When tetragonal SrAl2SnO6 [P4/mmm] is calculated with rSCAN, the volume is 10.1 Å³/atom.
We ran DFT-PBEsol on tetragonal SmNiRuGe2 [I-4m2] (under 4.5 GPa) and found that its density of states within about 0.2 eV of the Fermi level is 1.990 states/eV per atom, its spin polarisation near the Fermi level is 77.84 % and its largest spin moment on one atom is 5.529 μB.
We ran DFT-r2SCAN on Al3B3As4Sb2 [P3m1] and found that its volume is 20.0 Å³/atom.
We ran PET-OMat-S (machine-learned potential) on orthorhombic TaMo5W3 [Imm2] and found that its formation energy is -0.06 eV/atom.
We ran optPBE-vdW on β-ditantalum nitride (-2.4% strain applied along the [1-100] axis) and found that its density of states within about 0.2 eV of the Fermi level is 0.365 states/eV per atom and its uniaxial stress, positive in tension is -7.890 GPa.
When orthorhombic CoPtGa8 [Cmmm] (at the lattice parameters of CoPtSn8) is calculated with DFT-r2SCAN, the density of states within about 0.2 eV of the Fermi level is 0.591 states/eV per atom.
When monoclinic SiGe2N4 [P2_1/m] is calculated with DFT-HSE06, the calculated band gap is 4.52 eV.
We ran MACE-MPA-0 (machine-learned potential) on tetragonal BaFeO2H [P4/mmm] and found that its volume is 12.9 Å³/atom.
We ran r2SCAN+rVV10 on monoclinic PtS2F2 [C2/m] (under 3 GPa) and found that its longest distance from Pt to its first shell of neighbours is 2.019 Å and its change in volume is -8.967 %.
When Pd7Ni2Sn2Sb [P-3m1] (at 12 GPa) is calculated with SCAN, the density of states within about 0.4 eV of the Fermi level is 0.465 states/eV per atom.
We ran DFT (LDA) on trigonal Ti5Mo4 [P-3m1] and found that its calculated band gap is 0.00 eV.
When TaNbMo12 [R-3] (+0.75% biaxial strain in the (0001) plane) is calculated with DFT-r2SCAN, the calculated band gap is 0.00 eV.
We ran DFT (LDA) on tetragonal Sn2GeC [I-42d] and found that its volume is 21.2 Å³/atom.
When tetragonal Nb2Al [I4/mmm] is calculated with rSCAN (remark: doubtful: it includes the strain energy of another functional's geometry), the formation energy is -0.20 eV/atom.
When CdScSbS [R3m] is calculated with MACE-MPA-0 (machine-learned potential), the elastic constant C44 is 11.30 GPa, the Poisson's ratio (Hill average) is 0.391, the longitudinal speed of sound in a polycrystal is 3.238 km/s, the transverse speed of sound in a polycrystal is 1.371 km/s and the elastic Debye temperature is 147.0 K.
We ran HSE12s on trigonal Ge3Cl2Br4 [P-3m1] and found that its calculated smallest direct gap is 3.094 eV and its median energy of the optical transitions is 6.021 eV.